First-principles data

1. amorphous-phase InGaZnO4, Ga atom (bonded to 4 O; 3.34 Å from the defect) at an O vacancy holding one H (charge +1; as H on metal; the missing O was bonded to 1 In, 1 Ga and 2 Zn; nearest metals Ga at 1.9 Å, Zn at 2.3 Å, Zn at 2.4 Å, In at 2.5 Å and Zn at 3.2 Å): r²SCAN (remark: not checked against measurements; a learned potential made the glass; without the cell's charged background, about 0.2 eV higher per unit of positive charge; with the core hole its sign may differ) Ga 1s XPS binding energy shift (initial-state approximation) referenced to the mean of all Ga sites in the defect-free film 0.04 eV, initial-state Ga 1s core-level binding energy shift relative to the same atom in the defect-free structure 0.03 eV